First-principles data

Calculations on ordered In₀.₂₅Al₀.₇₅Sb (P3m1, no. 156) ((11-20)-plane biaxial strain: +3%, cell clamped out of plane) with r2SCAN meta-GGA yield an elastic strain energy of 20.73 meV atom⁻¹ and an average in-plane stress (tensile positive) of 3.368 GPa.
With r2SCAN meta-GGA, we obtain for ordered CuGa₀.₅Al₀.₅Se₂ (I-4, no. 82) (+3.6% shear deformation between [110] and [001]) an elastic strain energy of 3.838 meV atom⁻¹ and a shear stress τ of 1.571 GPa.
Calculations on InAlN2 (R-3m) (+1.6% biaxial strain in the (11-20) plane) with r2SCAN meta-GGA yield an elastic strain energy of 7.656 meV atom⁻¹ and an average in-plane stress (tensile positive) of 7.423 GPa.
With DFT-LDA, we obtain for aluminum phosphide (P4₂/mnm, no. 136) (under biaxial strain of +3% in the (100) plane) an elastic strain energy of 14.63 meV atom⁻¹ and an average in-plane stress (tensile positive) of 4.009 GPa.